{"compound": "Cl atom adsorbed on the Al/Ni-terminated (110) surface of NiAl", "method": "rev-vdW-DF2", "remark": "this method missed its lab check on binding energies", "harmonic free energy of adsorption at 10 Pa (200 °C) [eV]": -2.35, "harmonic free energy of adsorption at 10 Pa (300 °C) [eV]": -2.15, "harmonic free energy of adsorption at 10 Pa (400 °C) [eV]": -1.95}